anatase TiO2 co-doped with 2 La and 1 Mo on Ti sites per 8 formula units, space group P1, lowest-energy configuration sampled, fully relaxed at zero pressure, a ≤ b in the parent anatase frame, single domain, strain held fixed, 0 K / r²SCAN+rVV10 with PBEsol's Born charges and ε∞ (remark: this method missed its lab check; the anatase cell is probably only metastable; the anatase cell is partly reconstructed) / effective k value along a over ±1 MV/cm 40.8 / change in a-axis polarization from 0 to 1 MV/cm for the field polarity with the smaller response 3.07 μC/cm² / a-axis stored energy density U at 1 MV/cm for the stiffer polarity 1.47 J/cm³ / polarization change ΔP along a under 1 MV/cm applied in the dielectrically softer sense 3.98 μC/cm² / dielectric energy density under 1 MV/cm applied in the more polarizable sense along a 2.03 J/cm³
anatase TiO2 co-doped with 2 Sc and 1 W on Ti sites per 16 formula units, lowest-energy config. found, stress = 0, SG P-4m2, ideal anatase axes, a ≤ b, single domain, const. strain, T = 0 K / r²SCAN+rVV10 with PBEsol's Born charges and ε∞ (remark: this method missed its lab check; functionals give different space groups) / differential permittivity along b averaged over fields from −1 to +1 MV/cm 69.1 / induced polarization ΔP along b at E = 1 MV/cm 6.03 μC/cm² / stored energy density at 1 MV/cm along the b axis 2.54 J/cm³
TiO2 in its anatase form, monodomain I41/amd phase under -0.5% (001) epitaxial strain, ideal anatase axes chosen so that a ≤ b, 0 K, lattice vectors fixed / r²SCAN+rVV10 with PBEsol's Born charges and ε∞ (remark: this method missed its lab check) / out-of-plane differential permittivity averaged over fields from −1 to +1 MV/cm 27.9 / change in out-of-plane polarization from 0 to 1 MV/cm 2.38 μC/cm² / energy-storage density W at 1 MV/cm normal to the film 1.21 J/cm³
rutile TiO2–SnO2 with (110) superlattice ordering, period of 2 + 2 cation planes, zero-stress cell, P-1 symmetry, axes of the ideal rutile cell with a ≤ b, single domain, constant strain, T = 0 K / DFT-PBEsol (remark: the same calculation in r2SCAN+rVV10 missed its lab check; undoped rutile TiO2 comes out much too soft) / finite-field dielectric constant along the stacking direction between ±1 MV/cm 24.6 / dielectric polarisation induced along the layer normal by a 1 MV cm⁻¹ field 2.09 μC/cm² / energy storage density (ESD) for a cross-plane field of 1 MV/cm 1.04 J/cm³
perovskite SrHfO3 with 1 Mg and 2 Ta both substituting for Hf per 8 formula units, lowest arrangement found, stress-free, space group P-1, pseudocubic axes a ≤ b ≤ c, single domain at 0 K and fixed strain / DFT (LDA) (remark: not checked against measurements) / effective k value along a over ±1 MV/cm 31.7 / field-induced polarization along a at 1 MV/cm 2.72 μC/cm² / capacitive energy density at an a-axis electric field of 1 MV/cm 1.36 J/cm³
anatase TiO2 with 1 Sr for Ti and 1 O vacancy in 8 formula units, lowest arrangement found, stress-free, space group P1, the ideal anatase cell's axes a ≤ b, single domain at 0 K and fixed strain / DFT-PBEsol (remark: the same calculation in r2SCAN+rVV10 missed its lab check; the anatase cell is probably only metastable; the anatase cell is partly reconstructed) / effective k value along a over ±1 MV/cm 30.0 / change in a-axis polarization from 0 to 1 MV/cm for the field polarity with the smaller response 2.50 μC/cm² / a-axis stored energy density U at 1 MV/cm for the stiffer polarity 1.24 J/cm³ / polarization change ΔP along a under 1 MV/cm applied in the dielectrically softer sense 2.64 μC/cm² / dielectric energy density under 1 MV/cm applied in the more polarizable sense along a 1.33 J/cm³
anatase TiO2 co-doped with 1 Zn and 1 W on Ti sites per 8 formula units, lowest-energy config. found, stress = 0, SG P-42m, ideal anatase axes, a ≤ b, single domain, const. strain, T = 0 K / DFT (LDA) (remark: the same calculation in r2SCAN+rVV10 missed its lab check) / differential permittivity along b averaged over fields from −1 to +1 MV/cm 43.6 / induced polarization ΔP along b at E = 1 MV/cm 3.77 μC/cm² / stored energy density at 1 MV/cm along the b axis 1.88 J/cm³
perovskite-type SrTiO3 in which tin replaces 5 of the titanium atoms in 8 formula units, one SQS supercell relaxed to zero stress, P1 symmetry, apc ≤ bpc ≤ cpc, monodomain, fixed-strain response at T = 0 K / DFT-PBEsol (remark: not checked against measurements; the cell is polar, so this may be a frozen ferroelectric's response; omits the quantum motion that keeps real SrTiO3 non-polar) / differential permittivity along b averaged over fields from −1 to +1 MV/cm 33.4 / induced polarization along b at 1 MV/cm (stiffer sense) 2.58 μC/cm² / energy-storage density W at E = 1 MV/cm (E ∥ b, stiffer polarity) 1.27 J/cm³ / b-axis polarisation at 1 MV/cm relative to zero field (softer sense) 3.15 μC/cm² / dielectric energy density at 1 MV/cm applied in the more easily polarised sense of the b axis 1.67 J/cm³
rutile-phase TiO2 containing 3 Ga and 3 Ta in place of Ti atoms per 8 formula units, one quasi-random cell, stress-free, space group Imm2, the ideal rutile cell's axes a ≤ b, single domain at 0 K and fixed strain / DFT-PBEsol (remark: the same calculation in r2SCAN+rVV10 missed its lab check; the cell is polar, so this may be a frozen ferroelectric's response; its symmetry isn't settled; undoped rutile TiO2 comes out much too soft) / differential permittivity along b averaged over fields from −1 to +1 MV/cm 63.3 / induced polarization ΔP along b at E = 1 MV/cm 5.52 μC/cm² / stored energy density at 1 MV/cm along the b axis 2.58 J/cm³
rutile polymorph of TiO2, (110)-oriented film with 25% of the coherent strain on IrO2, P42/mnm symmetry, axes of the ideal rutile cell, a ≤ b, monodomain at 0 K and fixed strain / DFT (LDA) (remark: the same calculation in r2SCAN+rVV10 missed its lab check; functionals disagree on whether it's polar; undoped rutile TiO2 comes out much too soft) / out-of-plane differential permittivity averaged over fields from −1 to +1 MV/cm 201 / change in out-of-plane polarization from 0 to 1 MV/cm 17.68 μC/cm² / energy-storage density W at 1 MV/cm normal to the film 7.46 J/cm³
Sr-substituted anatase TiO2 with 1 Sr on the Ti sublattice and 1 vacancy on the O sublattice per 16 f.u., lowest arrangement found, stress-free, space group Pm, the ideal anatase cell's axes a ≤ b, single domain at 0 K and fixed strain / DFT (LDA) (remark: the same calculation in r2SCAN+rVV10 missed its lab check; the cell is polar, so this may be a frozen ferroelectric's response) / differential permittivity along b averaged over fields from −1 to +1 MV/cm 48.3 / induced polarization ΔP along b at E = 1 MV/cm 4.19 μC/cm² / stored energy density at 1 MV/cm along the b axis 2.07 J/cm³
Sr-substituted anatase TiO2 with 1 Sr on the Ti sublattice and 1 vacancy on the O sublattice per 12 f.u., space group P1, lowest-energy configuration sampled, fully relaxed at zero pressure, a ≤ b in the parent anatase frame, single domain, strain held fixed, 0 K / DFT-PBEsol (remark: the same calculation in r2SCAN+rVV10 missed its lab check; the anatase cell is partly reconstructed) / differential permittivity along b averaged over fields from −1 to +1 MV/cm 44.4 / induced polarization along b at 1 MV/cm (stiffer sense) 3.74 μC/cm² / energy-storage density W at E = 1 MV/cm (E ∥ b, stiffer polarity) 1.85 J/cm³ / b-axis polarisation at 1 MV/cm relative to zero field (softer sense) 3.94 μC/cm² / dielectric energy density at 1 MV/cm applied in the more easily polarised sense of the b axis 1.97 J/cm³
rutile polymorph of TiO2, single-domain pseudomorphic (101) film on WO2, P1 symmetry, referred to the ideal rutile axes, at constant strain and 0 K / r²SCAN+rVV10 with PBEsol's Born charges and ε∞ (remark: this method missed its lab check; undoped rutile TiO2 comes out much too soft) / out-of-plane differential permittivity averaged over fields from −1 to +1 MV/cm 103 / electric-field-induced polarisation at 1 MV/cm along the stiffer of the two film-normal directions 8.99 μC/cm² / capacitive energy density at 1 MV/cm (E ⊥ film plane, stiffer bias direction) 4.50 J/cm³
rutile TiO2–SiO2 with (110) superlattice ordering, 1 and 3 cation planes in turn, stress-free, space group Pmm2, the ideal rutile cell's axes a ≤ b, single domain at 0 K and fixed strain / DFT-PBEsol (remark: the same calculation in r2SCAN+rVV10 missed its lab check; its symmetry isn't settled; undoped rutile TiO2 comes out much too soft) / finite-field dielectric constant along the stacking direction between ±1 MV/cm 17.2 / dielectric polarisation induced along the layer normal by a 1 MV cm⁻¹ field 1.43 μC/cm² / energy storage density (ESD) for a cross-plane field of 1 MV/cm 0.72 J/cm³
B1 MgO with 1 substitutional Be on the Mg sublattice per 16-formula-unit supercell, (001) film clamped to the lattice of VN, space group Cm, pseudocubic axes a ≤ b, single domain at 0 K and fixed strain / r²SCAN+rVV10 with PBEsol's Born charges and ε∞ (remark: not checked against measurements; r2SCAN+rVV10 misses the rise in permittivity seen in real (Be,Mg)O films) / out-of-plane differential permittivity averaged over fields from −1 to +1 MV/cm 11.7 / change in out-of-plane polarization from 0 to 1 MV/cm 0.95 μC/cm² / energy-storage density W at 1 MV/cm normal to the film 0.47 J/cm³
Pb-substituted anatase TiO2 with 1 Pb on the Ti sublattice and 1 vacancy on the O sublattice per 16 f.u., lowest arrangement found, stress-free, space group Pm, the ideal anatase cell's axes a ≤ b, single domain at 0 K and fixed strain / r²SCAN+rVV10 with PBEsol's Born charges and ε∞ (remark: this method missed its lab check; the cell is polar, so this may be a frozen ferroelectric's response) / differential permittivity along b averaged over fields from −1 to +1 MV/cm 68.8 / induced polarization ΔP along b at E = 1 MV/cm 6.00 μC/cm² / stored energy density at 1 MV/cm along the b axis 2.69 J/cm³
perovskite compound NaTaO3, (001) film at +3% biaxial strain, space group Cc, pseudocubic axes a ≤ b, single domain at 0 K and fixed strain / DFT-PBEsol (remark: the same calculation in r2SCAN+rVV10 missed its lab check; the cell is polar, so this may be a frozen ferroelectric's response; the soft mode is very sensitive to the pseudopotentials) / out-of-plane differential permittivity averaged over fields from −1 to +1 MV/cm 59.4 / electric-field-induced polarisation at 1 MV/cm along the stiffer of the two film-normal directions 5.08 μC/cm² / capacitive energy density at 1 MV/cm (E ⊥ film plane, stiffer bias direction) 2.47 J/cm³
SrTiO3 perovskite with 1 Ti on Sr sites and 1 strontium vacancy per 8 f.u., minimum-energy configuration among those sampled, fully optimized, P1 symmetry, a ≤ b ≤ c in pseudocubic notation, monodomain, clamped-cell response at 0 K / r²SCAN+rVV10 with PBEsol's Born charges and ε∞ (remark: this method missed its lab check; functionals give different space groups; seems to include a switch that may be irreversible; the cell is polar, so this may be a frozen ferroelectric's response; omits the quantum motion that keeps real SrTiO3 non-polar) / effective k value along a over ±1 MV/cm 88.2 / change in a-axis polarization from 0 to 1 MV/cm for the field polarity with the smaller response 5.13 μC/cm² / a-axis stored energy density U at 1 MV/cm for the stiffer polarity 2.28 J/cm³ / polarization change ΔP along a under 1 MV/cm applied in the dielectrically softer sense 10.30 μC/cm² / dielectric energy density under 1 MV/cm applied in the more polarizable sense along a 2.71 J/cm³
NaCl-type MgO, (111) film at 0% biaxial strain, space group Fm-3m, pseudocubic axes a ≤ b ≤ c, single domain at 0 K and fixed strain / r²SCAN+rVV10 with PBEsol's Born charges and ε∞ (remark: not checked against measurements; r2SCAN+rVV10 misses the rise in permittivity seen in real (Be,Mg)O films) / out-of-plane differential permittivity averaged over fields from −1 to +1 MV/cm 9.49 / change in out-of-plane polarization from 0 to 1 MV/cm 0.75 μC/cm² / energy-storage density W at 1 MV/cm normal to the film 0.38 J/cm³
rutile-phase TiO2 containing 1 Ca and 2 Ta in place of Ti atoms per 8 formula units, lowest-energy configuration found, relaxed at zero stress, space group Cm, ideal rutile axes a ≤ b, single domain, clamped, 0 K / DFT-PBEsol (remark: the same calculation in r2SCAN+rVV10 missed its lab check; the cell is polar, so this may be a frozen ferroelectric's response; undoped rutile TiO2 comes out much too soft) / differential permittivity along b averaged over fields from −1 to +1 MV/cm 105 / induced polarization along b at 1 MV/cm (stiffer sense) 9.03 μC/cm² / energy-storage density W at E = 1 MV/cm (E ∥ b, stiffer polarity) 4.36 J/cm³ / b-axis polarisation at 1 MV/cm relative to zero field (softer sense) 9.34 μC/cm² / dielectric energy density at 1 MV/cm applied in the more easily polarised sense of the b axis 4.49 J/cm³
Lu-substituted anatase TiO2 with 2 Lu on the Ti sublattice and 1 vacancy on the O sublattice per 8 f.u., space group P1, lowest-energy configuration sampled, fully relaxed at zero pressure, a ≤ b in the parent anatase frame, single domain, strain held fixed, 0 K / r²SCAN+rVV10 with PBEsol's Born charges and ε∞ (remark: this method missed its lab check; the anatase cell is probably only metastable; the anatase cell is partly reconstructed) / differential permittivity along b averaged over fields from −1 to +1 MV/cm 22.5 / induced polarization along b at 1 MV/cm (stiffer sense) 1.88 μC/cm² / energy-storage density W at E = 1 MV/cm (E ∥ b, stiffer polarity) 0.95 J/cm³ / b-axis polarisation at 1 MV/cm relative to zero field (softer sense) 1.92 μC/cm² / dielectric energy density at 1 MV/cm applied in the more easily polarised sense of the b axis 0.94 J/cm³
TiO2 (anatase, 8 f.u.) with 2 of the Ti sites occupied by Ba and 2 of the O sites vacant, lowest-energy config. found, stress = 0, SG P-1, ideal anatase axes, a ≤ b, single domain, const. strain, T = 0 K / DFT (LDA) (remark: the same calculation in r2SCAN+rVV10 missed its lab check; the anatase cell is probably only metastable) / effective k value along a over ±1 MV/cm 17.2 / field-induced polarization along a at 1 MV/cm 1.43 μC/cm² / capacitive energy density at an a-axis electric field of 1 MV/cm 0.72 J/cm³
anatase TiO2 co-doped with 1 Mg and 2 Sb on Ti sites per 8 formula units, space group P2, lowest-energy configuration sampled, fully relaxed at zero pressure, a ≤ b in the parent anatase frame, single domain, strain held fixed, 0 K / DFT (LDA) (remark: the same calculation in r2SCAN+rVV10 missed its lab check) / differential permittivity along b averaged over fields from −1 to +1 MV/cm 26.9 / induced polarization along b at 1 MV/cm (stiffer sense) 2.29 μC/cm² / energy-storage density W at E = 1 MV/cm (E ∥ b, stiffer polarity) 1.14 J/cm³ / b-axis polarisation at 1 MV/cm relative to zero field (softer sense) 2.30 μC/cm² / dielectric energy density at 1 MV/cm applied in the more easily polarised sense of the b axis 1.14 J/cm³
rutile TiO2 with 2 Ti replaced by Al and 1 oxygen vacancy in a supercell of 8 formula units, (101) film with in-plane lattice fixed to SnO2, most favorable arrangement found, P1 symmetry, in the ideal rutile frame, one domain, fixed-cell response at 0 K / DFT-PBEsol (remark: the same calculation in r2SCAN+rVV10 missed its lab check; the cell is polar, so this may be a frozen ferroelectric's response; undoped rutile TiO2 comes out much too soft) / out-of-plane differential permittivity averaged over fields from −1 to +1 MV/cm 73.7 / electric-field-induced polarisation at 1 MV/cm along the stiffer of the two film-normal directions 5.45 μC/cm² / capacitive energy density at 1 MV/cm (E ⊥ film plane, stiffer bias direction) 2.59 J/cm³
rutile TiO2 codoped with 1 Gd_Ti and 1 F_O per 8 f.u., stress-free P1 phase, most stable arrangement tested, ideal rutile frame with a ≤ b, single-domain state at fixed strain and 0 K / DFT-PBEsol (remark: the same calculation in r2SCAN+rVV10 missed its lab check; the cell is polar, so this may be a frozen ferroelectric's response; undoped rutile TiO2 comes out much too soft) / differential permittivity along c averaged over fields from −1 to +1 MV/cm 51.7 / induced polarization at 1 MV/cm in the stiffer direction along the c axis 4.38 μC/cm² / energy-storage density W at E = 1 MV/cm (E ∥ c, stiffer polarity) 2.17 J/cm³ / dielectric polarization induced by a c-axis bias of 1 MV/cm of the softer polarity 4.60 μC/cm² / Wst at 1 MV/cm (field along the softer of ±c) 2.32 J/cm³
anatase TiO2 with 2 Gd for Ti and 1 O vacancy in 12 formula units, lowest arrangement found, stress-free, space group P1, the ideal anatase cell's axes a ≤ b, single domain at 0 K and fixed strain / DFT-PBEsol (remark: the same calculation in r2SCAN+rVV10 missed its lab check; the anatase cell is partly reconstructed; the cell is polar, so this may be a frozen ferroelectric's response) / differential permittivity along b averaged over fields from −1 to +1 MV/cm 33.7 / induced polarization along b at 1 MV/cm (stiffer sense) 2.85 μC/cm² / energy-storage density W at E = 1 MV/cm (E ∥ b, stiffer polarity) 1.41 J/cm³ / b-axis polarisation at 1 MV/cm relative to zero field (softer sense) 2.95 μC/cm² / dielectric energy density at 1 MV/cm applied in the more easily polarised sense of the b axis 1.48 J/cm³
perovskite compound NdGaO3, orthorhombic Pnma, pseudocubic axes a ≤ b ≤ c, single domain at 0 K, cell clamped at its zero-stress geometry / DFT (LDA) (remark: not checked against measurements) / differential permittivity along c averaged over fields from −1 to +1 MV/cm 20.1 / induced dipole moment per unit volume along c in a 1 MV/cm field 1.69 μC/cm² / ESD at 1 MV/cm along c 0.85 J/cm³
perovskite CaTiO3 with 2 Y for Ca and 1 Ca vacancy in 8 formula units, lowest arrangement found, stress-free, space group Pm, pseudocubic axes a ≤ b ≤ c, single domain at 0 K and fixed strain / DFT (LDA) (remark: the same calculation in r2SCAN+rVV10 missed its lab check; the perovskite cell's tilts and polarity may come from its cation order; the cell is polar, so this may be a frozen ferroelectric's response; r2SCAN+rVV10 overestimates undoped CaTiO3's permittivity) / effective k value along a over ±1 MV/cm 92.4 / field-induced polarization along a at 1 MV/cm 8.09 μC/cm² / capacitive energy density at an a-axis electric field of 1 MV/cm 3.81 J/cm³
perovskite SrTiO3, (110) film at -1% biaxial strain, space group Cm, pseudocubic axes a ≤ b, single domain at 0 K and fixed strain / DFT-PBEsol (remark: the same calculation in r2SCAN+rVV10 missed its lab check; functionals disagree on whether it's polar; seems to include a switch that may be irreversible; the cell is polar, so this may be a frozen ferroelectric's response; its symmetry isn't settled; omits the quantum motion that keeps real SrTiO3 non-polar) / out-of-plane differential permittivity averaged over fields from −1 to +1 MV/cm 270 / electric-field-induced polarisation at 1 MV/cm along the stiffer of the two film-normal directions 11.86 μC/cm² / capacitive energy density at 1 MV/cm (E ⊥ film plane, stiffer bias direction) 4.71 J/cm³
B1 MgO with 4 substitutional Be on the Mg sublattice per 16-formula-unit supercell, one quasi-random cell, (111) film at +2% biaxial strain, space group P1, pseudocubic axes a ≤ b ≤ c, single domain at 0 K and fixed strain / DFT (LDA) (remark: not checked against measurements; for one orientation of the dopants; r2SCAN+rVV10 misses the rise in permittivity seen in real (Be,Mg)O films) / out-of-plane differential permittivity averaged over fields from −1 to +1 MV/cm 9.58 / change in out-of-plane polarization from 0 to 1 MV/cm 0.76 μC/cm² / energy-storage density W at 1 MV/cm normal to the film 0.38 J/cm³
anatase (TiO2)_8 containing 3 substitutional Ce at Ti positions, stress-free P1 structure, one SQS configuration, indexed on the ideal anatase cell with a ≤ b, 0 K single-domain value at constant strain / DFT-PBEsol (remark: the same calculation in r2SCAN+rVV10 missed its lab check; the anatase cell is probably only metastable; the anatase cell is partly reconstructed; functionals give different forms of the anatase cell; functionals disagree on how polar it is) / differential permittivity along c averaged over fields from −1 to +1 MV/cm 36.6 / induced polarization at 1 MV/cm in the stiffer direction along the c axis 3.13 μC/cm² / energy-storage density W at E = 1 MV/cm (E ∥ c, stiffer polarity) 1.56 J/cm³ / dielectric polarization induced by a c-axis bias of 1 MV/cm of the softer polarity 3.19 μC/cm² / Wst at 1 MV/cm (field along the softer of ±c) 1.60 J/cm³
perovskite-type SrTiO3 in which calcium replaces 4 of the strontium atoms in 8 formula units, one quasi-random cell, (001) film clamped to the lattice of SrMoO3, space group Pm, pseudocubic axes a ≤ b, single domain at 0 K and fixed strain / r²SCAN+rVV10 with PBEsol's Born charges and ε∞ (remark: this method missed its lab check; the perovskite cell's tilts and polarity may come from its cation order; for one orientation of the dopants; the cell is polar, so this may be a frozen ferroelectric's response; omits the quantum motion that keeps real SrTiO3 non-polar) / out-of-plane differential permittivity averaged over fields from −1 to +1 MV/cm 55.7 / change in out-of-plane polarization from 0 to 1 MV/cm 4.85 μC/cm² / energy-storage density W at 1 MV/cm normal to the film 2.41 J/cm³